crystal & system & functional & remark & result \\
\hline
pristine TiN (100) facet & surface Ti atom (bonded to 5 N, and to S of the adsorbate; 0.1 Å below the adsorbate-free surface's top heavy atom) beside intact adsorbed H2S, surface coverage 0.86 nm⁻² & r2SCAN ΔSCF on r2SCAN+rVV10 geometries & its lab check passed, but had no case like this & Ti 2p3/2 binding energy shift relative to the substrate peak 0.06 eV; Ti 2p3/2 core-level shift excluding final-state screening, relative to the same line of the substrate 0.13 eV; relaxation contribution to the Ti 2p3/2 chemical shift with respect to the substrate peak -0.07 eV \\
bare TiSi$_2$ (001) substrate (C54 phase) & surface Ti atom (bonded to 6 Si, and to 5 C of the adsorbate; 0.5 Å above the adsorbate-free surface's top heavy atom) beside intact adsorbed Pt(MeCp)Me3, surface coverage 0.64 nm⁻² & r2SCAN ΔSCF on r2SCAN+rVV10 geometries & its lab check passed, but had no case like this; the thin slab distorts; the surface is metastable, as it has a lower form; partly dissociated, with a bond stretched by over 18%; at best metastable, as a reacted form is lower & Ti 2p3/2 binding energy shift relative to the substrate peak 0.89 eV; Ti 2p3/2 core-level shift excluding final-state screening, relative to the same line of the substrate 1.35 eV; relaxation contribution to the Ti 2p3/2 chemical shift with respect to the substrate peak -0.46 eV \\
chlorinated rutile TiO2(110), with 2.6 terminal Cl and 2.6 bridging Cl per nm² & surface Ti atom (bonded to 5 O; 2.7 Å below the surface's top heavy atom; one of 3 alike) & PBEsol ΔSCF on r2SCAN+rVV10 geometries & its lab check passed, but had no case like this; the substrate's Ti line converged slowly; less sure for a transition metal in a compound & Ti 2p3/2 binding energy shift relative to the substrate peak -0.18 eV \\